formula & symmetry & system & theory & result \\
\hline
ZnIr$_2$Sn$_2$ intermetallic & P-3m1 & - & HSE06 & elastic tensor component C$_{33}$ 303.5 GPa; elastic tensor component C$_{44}$ 66.77 GPa; polycrystalline Poisson's ratio ν (Hill average) 0.336; longitudinal wave velocity of the polycrystalline aggregate 4.380 km/s; S-wave velocity of the polycrystalline material 2.179 km/s; Debye temperature from elastic wave velocities 277.8 K \\
Li2MgHgSb2 & P-4m2 & - & HSE06 & calculated direct gap E$_g$,dir 0.726 eV \\
HfTaNbRu$_3$ intermetallic & P4mm & - & PBEsol & average volume per atom 16 A^3/atom \\
Sn6S3SeTe2 & C2/m & - & r2SCAN & E$_{form}$ -0.3 eV per atom \\
magnesium cadmium zinc selenide MgCdZn$_3$Se$_5$ & R3m & - & r2SCAN & average volume per atom 25 A^3/atom \\
iridium gallium germanide Ir$_4$Ga$_3$Ge & P4/mmm & - & PBEsol & density of states within about 0.2 eV of the Fermi energy 0.621 states/eV per atom \\
Na2BaSiS4 & I-42m & - & HISS & calculated direct gap E$_g$,dir 4.412 eV \\
Cs$_2$HgGeSe$_4$ & I-42m & -3.6% axial strain in the [110] direction & PET-OMAD-S (machine-learned potential) & total energy per atom referenced to zero strain 2.014 meV per atom; stress along the uniaxial loading direction (positive for tension) -0.632 GPa \\